formula	symmetry	theory	E(VB) − E(VB−1) [eV]
C10H12N6O2	P2_1/c	r2SCAN+rVV10	0.00
TlPaB2O6	C2/c	r²SCAN	0.03
GaS2H	Pna2_1	r²SCAN	0.02
TlCd3Cl7	C2/m	r2SCAN+rVV10	0.22
TlBaBr3 (thallium barium bromide)	Cmcm	r2SCAN+rVV10	0.09
KLiPdF6	P312	r²SCAN	0.00
CsRbLiI3 (cesium rubidium lithium iodide)	Cmcm	r2SCAN+rVV10	0.00
tetragonal Y2Ge2O7	-	r²SCAN	0.00
CuYBaSeS2	Cmcm	r²SCAN	0.03
intermetallic IrGa3	P4_2/mnm	r²SCAN	0.00
Sr3As2O8	P2_1/c	r²SCAN	0.00
Sr3Ba3Sb2As4	P-62m	r2SCAN+rVV10	0.00
MgSb2O4	P42/mbc	r²SCAN	0.00
TlYV2O8	I-4m2	r²SCAN	0.15
SrCd3(CO3)4	R32	r²SCAN	0.19
LiAlI4 (lithium aluminum iodide)	I-4	r2SCAN+rVV10	0.04
CsTlHgBr6 (cesium thallium mercury bromide)	P312	r2SCAN+rVV10	0.00
K4SiO4	P2_1/c	r²SCAN	0.00
Ra3HgTa2O9 (radium mercury tantalum oxide)	P-3m1	r²SCAN	0.00
K3NaSe2 (potassium sodium selenide)	Ibam	r2SCAN+rVV10	0.00
Cs2LiAgCl4 (cesium lithium silver chloride)	P4mm	r2SCAN+rVV10	1.01
Ru2HfSi (ruthenium hafnium silicide)	Fm-3m	r²SCAN	0.00
LiAlSi	F-43m	r²SCAN	0.00
BaCdF4 (barium cadmium fluoride)	Cmc2_1	r²SCAN	0.00